Crystal & Symmetry & Theory & Effective mass of electrons [m₀] \\
\hline
CsGdHgSe₃ & Cmcm, No. 63 & r2SCAN+rVV10 & 0.31 \\
YBi₃Te₆ & P2₁/m, No. 11 & r2SCAN+rVV10 & 0.67 \\
KAgS₂ & C2/c, No. 15 & r2SCAN+rVV10 & 0.64 \\
Pr4Si3S12 & R3c & r2SCAN & 1.80 \\
Fr₂PbO₃ & Cmcm, No. 63 & r2SCAN & 0.38 \\
LiYO₂ & Pnma, No. 62 & r2SCAN & 1.10 \\
Rb₂TlCaCl₅ & P4/mmm, No. 123 & r2SCAN+rVV10 & 0.70 \\
CsRbCl₂F₂ & I4mm, No. 107 & r2SCAN & 3.20 \\
C₂₆H₂₆Br₂O₂P₂ & P-1, No. 2 & r2SCAN+rVV10 & 4.20 \\
Ag(BF₄)₂ & C2/m, No. 12 & r2SCAN+rVV10 & 40.00 \\
Cs₅SbS₄Br₂ & Amm2, No. 38 & r2SCAN+rVV10 & 2.20 \\
Sr₃La₂PuN₆ & C2/m, No. 12 & r2SCAN & 4.70 \\